First-principles data

Formula; Case; Method; Remark; Log10 of the reaction probability per collision from the gas (300 °C, if the layer doesn't block it)
surface reaction HCOOH_ads → CHOH_ads + O_ads on Mo(110) with 2.9 × 10¹⁴ cm⁻² of preadsorbed (CH3)3CN; in-plane cell area 1.75 nm²; harmonic transition-state theory on r2SCAN+rVV10//rev-vdW-DF2; "the same calculation in rev-vdW-DF2 missed its lab check on clean surfaces' barriers; any barrier to entering the layer is left out"; 0.0